{"compound": "MgPd7As2", "space_group": "I4/mmm", "method": "DFT-r2SCAN", "CIE L*": 80, "a* (CIELAB colour)": 3, "b* value": 3, "chroma (C*ab)": 5}